DFT results

Formula & Space group & System & Functional & Remark & Result \\
\hline
wurtzite zinc(II) oxide & - & pair made of Mg substituting for Zn and Ag substituting for Zn, charge +1, spin 1, about C1 symmetry, nucleus: Zn with 4 O at 1.95 to 2.02 Å, 3.41 Å from the atom with the most spin & HSE06 & - & quadrupole coupling constant of ⁶⁷Zn 12.8 MHz; asymmetry of the EFG tensor 0.32; Voronoi spin population of the atom 0.004 electrons; spin-up minus spin-down s occupation in the atom's PAW sphere -0.003 electrons; p-projected spin magnetization within the atom's PAW sphere -0.002 electrons; N$_d$↑ − N$_d$↓ in the atom's PAW sphere 0.010 electrons \\
rock-salt magnesia & - & Zn substituting for Mg, charge +1, spin 1/2, about D2h symmetry, nucleus: Zn with 6 O at 2.02 to 2.13 Å, part of the defect, 2.02 Å from the atom with the most spin & PBEsol on HSE06 geometries & not a gapped ground state in this method; the sign means little, as η is near 1 & quadrupole coupling constant of ⁶⁷Zn -13.7 MHz \\
zinc-blende GaAs & F-43m & Zn on Ga's site next to a vacancy of As, charge +1, spin 1/2, about Cs symmetry, nucleus: Zn with 3 As at 2.39 Å, part of the defect, 4.26 Å from the atom with the most spin & HSE06 & this charge is never the stable one & quadrupole coupling constant of ⁶⁷Zn 54.2 MHz; asymmetry of the EFG tensor 0.02; Voronoi spin population of the atom 0.045 electrons; p-projected spin magnetization within the atom's PAW sphere 0.005 electrons \\
cassiterite (stannic oxide) & - & pair made of Zn substituting for Sn and Nb substituting for Sn, charge +1, spin 1, about C1 symmetry, nucleus: Zn with 4 O at 1.93 to 2.22 Å, part of the defect, 2.32 Å from the atom with the most spin & PBEsol on HSE06 geometries & not a gapped ground state in this method & quadrupole coupling constant of ⁶⁷Zn 18.8 MHz; Voronoi spin population of the atom 0.014 electrons \\